DFT results

We ran DFT (r2SCAN) on double perovskite La₂MgPtO₆ (temperature: 900, carriers: electrons, doping: 19) and found that its ratio of the best axis's peak power factor with electrons at 900 K by AMSET to the worst axis's at that doping is 1.7, its peak figure of merit with electrons at 900 K for an assumed lattice is 0.18, its electrons' deformation potential is 4.3 eV, its electronic permittivity, as AMSET was given it is 5.0, its static permittivity, as AMSET was given it is 18.9 and its polar phonon's effective energy is 50 meV.
We ran DFT (r2SCAN) on TlYTe2 (R-3m) (temperature: 900, carriers: electrons, doping: 19) and found that its ratio of the best axis's peak power factor with electrons at 900 K by AMSET to the worst axis's at that doping is 28.5, its peak figure of merit with electrons at 900 K for an assumed lattice is 0.98, its electrons' deformation potential is 2.0 eV and its electronic permittivity, as AMSET was given it is 8.9.
We ran DFT (r2SCAN) on MgBe2Te3 (Cmc21) (temperature: 900, carriers: electrons, doping: 19) and found that its ratio of the best axis's peak power factor with electrons at 900 K by AMSET to the worst axis's at that doping is 1.5, its peak figure of merit with electrons at 900 K for an assumed lattice is 1.65, its electrons' deformation potential is 3.1 eV and its electronic permittivity, as AMSET was given it is 6.3.
We ran DFT (r2SCAN) on MgHgTe2 (R3m) (temperature: 900, carriers: electrons, doping: 19) and found that its ratio of the best axis's peak power factor with electrons at 900 K by AMSET to the worst axis's at that doping is 2.3, its peak figure of merit with electrons at 900 K for an assumed lattice is 0.25, its electrons' deformation potential is 4.1 eV, its electronic permittivity, as AMSET was given it is 8.5 and its static permittivity, as AMSET was given it is 13.7.